Computed values

Formula	Case	Method	Remark	Result
β-Ga2O3 (-201) with a HfC overlayer	-	DFT (r2SCAN)	-	specific interface energy γi -2.62 J/m2
As_Si substitutional impurity at the HfSi2(010)∥Si(001) interface	1.69×10¹⁴ atoms/cm²	hybrid DFT (HSE06)	an idealized interface; the same calculation in r2SCAN failed its lab check	Schottky barrier height for electrons 0.21 eV; hole Schottky barrier height 0.95 eV